First-principles data

At the HSE06 on r2SCAN geometries level, a Zn atom (neighbours O at 2.01, 2.04, 2.05 and 2.33 Å; H at 1.64 Å; nearest metal Zn at 2.67 Å; 1.64 Å from the defect) at interstitial H (charge -1; as H on metal; nearest metals Zn at 1.6 Å, Zn at 1.7 Å, Zn at 2.7 Å, Zn at 3.0 Å and Zn at 3.0 Å) in In-Ga-Zn oxide (amorphous, 1:3:6 metal atomic ratio) (remark: such values missed their lab check; a learned potential made the glass; usually not the lowest form at this charge; the sign means little, as η is near 1) shows a ⁶⁷Zn quadrupole coupling constant (C_Q) of -20.7 MHz and a quadrupolar asymmetry of 0.88.
At the ωB97M-V//ωB97X-D3(BJ) level, gaseous MnI(CO)3⁺ (cation of: tricarbonyliodomanganese) shows a multiplicity of the most stable spin state of 6.
According to HSE06, near-interfacial V_O defect with one N atom added, a-HfO2 on a-In2O3 (a-In2O3 side of interface 1, d = 6.5 Å) (remark: one site in one model; a lower structure may be missing; includes a wider rearrangement of the stack; not checked against measurements) has a N binding energy with EF at the valence band edge of a-In2O3 (free-atom reference, positive = bound) of 8.73 eV, an energy released on binding a free N atom, with the Fermi level at mid-gap of amorphous In2O3 of 6.69 eV and a nitrogen binding energy (positive when bound, relative to the free atom) for EF at the bottom of the conduction band of amorphous In2O3 of 4.65 eV.
According to PBEsol on HSE06 geometries, the Sn_Si defect in sinoite (Si2N2O) (charge -1, spin 1/2, about C1 symmetry, nucleus: Si with 1 O at 1.61 Å and 3 N at 1.66 to 1.75 Å, 3.07 Å from the atom with the most spin) (remark: this charge is never the stable one) has a Voronoi spin population of the atom of 0.011 electrons.
At the rev-vdW-DF2 level, an overlayer of SiH3 on Si-terminated HfSi(210) (b < c < a setting) (periodic surface cell of 1.07 square nanometres) shows a work function Φ at 0.9 nm⁻² of 4.21 eV, a q_Bader per adsorbate (average, 0.9 nm⁻²) of -0.49 e, a work function Φ at 1.9 nm⁻² of 4.80 eV, a q_Bader per adsorbate (average, 1.9 nm⁻²) of -0.44 e, a work function Φ at 2.8 nm⁻² of 4.61 eV and a q_Bader per adsorbate (average, 2.8 nm⁻²) of -0.44 e.
According to r2SCAN+rVV10, the etch step (*Ge)(*Si)SiF2 + HF(g) → (*Si)SiF3 + *GeH (HF breaking the Si-Ge back bond; once the site has reacted with 1 F2) on Si0.5Ge0.5(100)-(2×1), with one F on each dimer atom (at a site where one Si atom starts bonded to F at 1.59, F at 1.59, Si at 2.34, Ge at 2.38 Å, 1.22 nm² cell) (remark: not checked against measurements; one random arrangement of the alloy) has an E_ads before reaction (negative = bound) of -0.54 eV and a reaction energy ΔEr from the isolated reactants to the product of -1.11 eV.
At the r2SCAN level, substitutional V on the Nb site at the maximum of the generalized stacking fault energy (GSFE) curve for 1/2[1-11] slip on the (110) plane in Nb in No. 229 (remark: not checked against measurements) shows an E_seg at the site nearest the fault plane, negative for binding of 0.043 eV, a ΔE_seg (most favorable site near the fault, negative = segregation favored) of -0.004 eV and a Δγ per 1% of sites (dilute random solution estimate) of 1.9 mJ/m².
According to collision-limit rate theory on ωB97M-V//ωB97X-D3(BJ), the gas-phase ligand exchange ScCp2Cl + AlH3 → ScHCp2 + AlH2Cl (remark: not checked against measurements; no saddle was found, and the real rate may be far lower; the pair may be trapped as a complex) has a log10 of an upper bound on the high-pressure-limit rate coefficient in cm³ molecule⁻¹ s⁻¹ at 100 °C of -15.9, a log10 of an upper bound on the high-pressure-limit rate coefficient in cm³ molecule⁻¹ s⁻¹ at 200 °C of -14.3, a log10 of an upper bound on the high-pressure-limit rate coefficient in cm³ molecule⁻¹ s⁻¹ at 300 °C of -13.3 and a log10 of an upper bound on the high-pressure-limit rate coefficient in cm³ molecule⁻¹ s⁻¹ at 400 °C of -12.6.